First-principles data

Co4 Fe1 Zr1 (space group F$\bar{4}$3m); r²SCAN; volume per atom 12.7 Å3/atom
SmCo2P2 (space group I4/mmm), +1.6% uniaxial strain along [001]; BEEF-vdW; DOS near E$_{F}$ (about ±0.2 eV) 1.701 states/eV per atom; spin polarisation of the electronic states near the Fermi level 71.23 %; maximum atom-resolved spin moment 5.425 μB; E(ε) − E(0) 0.440 meV atom⁻¹; uniaxial tensile stress (negative in compression) 0.538 GPa
C2 Co6 Ga1 Mg1 (space group Fm$\bar{3}$m), +1.5% uniaxial strain along [111]; PBEsol; volume per atom 10.2 Å3/atom
Cr2 Cu2 S6 Sb1 (space group C2/m), spins parallel; r²SCAN; calculated energy band gap 0.29 eV
Al2 As3 In2 N1 (space group P3m1); r²SCAN; ΔE$_{f}$ -0.32 eV/atom
body-centered cubic Sn; HSE06; DOS near E$_{F}$ (about ±0.2 eV) 0.512 states/eV per atom; average Fermi velocity 16.95 10⁵ m/s
NdSBr (space group P4/nmm); LDA (VWN); net spin moment 1.00 μB/atom
As1 Cl5 La2 Na2 (space group I4/mmm); rev-vdW-DF2; volume per atom 31.5 Å3/atom
TiCo2NiSi5 (space group P3m1), +1.6% uniaxial strain along [11-20]; LDA; DOS near E$_{F}$ (about ±0.2 eV) 0.408 states/eV per atom; E(ε) − E(0) 2.085 meV atom⁻¹; uniaxial tensile stress (negative in compression) 3.438 GPa
Al1 Fe2 Ta1 (space group P4/mmm); r²SCAN (remark: without LO-TO splitting); highest-frequency Γ mode without LO–TO splitting 391 1/cm
Ag1 Cr1 Rh2 (space group P4/mmm); r2SCAN-L; volume per atom 14.3 Å3/atom
C$_{7}$H$_{6}$FN$_{3}$O$_{4}$S$_{2}$ (space group P1), +2.4% biaxial strain in the (001) plane, other dimensions held; optPBE-vdW; calculated minimum direct band gap 3.586 eV
Cr1 Fe4 Pt18 V1 (space group I4/mmm), -2.4% biaxial strain in the (001) plane; PBEsol (remark: not the ground state); DOS near E$_{F}$ (about ±0.4 eV) 1.085 states/eV per atom; spin polarisation of the electronic states near the Fermi level -12.90 %; maximum atom-resolved spin moment 3.288 μB; E(ε) − E(0) 20.10 meV atom⁻¹; direction-averaged in-plane stress σ$_{ip}$ (positive for tension) -9.704 GPa
Au1 Sb1 Sn1 (space group P3m1); r2SCAN-L; volume per atom 25.3 Å3/atom
Ca6 F1 N1 Si2 (space group Fm$\bar{3}$m); PET-MAD-S 1.6 (machine-learned potential); volume per atom 21.6 Å3/atom
TiMoNiSi3 (space group Amm2); MACE-MPA-0 (machine-learned potential) (remark: without LO-TO splitting); highest-frequency Γ mode without LO–TO splitting 299 1/cm